r2SCAN predicts that Al1 Ti1 (Cmcm, No. 63) has a net magnetization of 0.00 μ_B/atom.